DFT results

Formula; Case; Functional; Remark; Result
iPrOH adsorbed on diamond(100)-(2×1), with one H on each dimer atom; coverage 0.99 per nm², intact; r2SCAN+rVV10; -; shortest nonbonded distance from adsorbate O to surface H 2.58 Å
W(CO)6 on amorphous Si3N4 (4.3 NH2 and 4.3 NH per nm²); coverage 0.86 per nm², intact; r2SCAN+rVV10; "one small patch, and a learned potential made the glass; the surface is metastable, as it has a lower form; at best metastable, as a reacted form is lower in r2SCAN+rVV10"; shortest nonbonded distance from adsorbate O to surface H 2.42 Å
Cr(CO)6/α-cristobalite SiO2(101), surface groups: 2.4 OSiMe3 nm⁻² + 2.4 OH nm⁻²; coverage 0.61 per nm², intact; r2SCAN+rVV10; one of several forms of this termination; "shortest nonbonded distance from adsorbate O to surface H 2.69 Å; largest change in Cr-C bond length on adsorption 0.010 Å"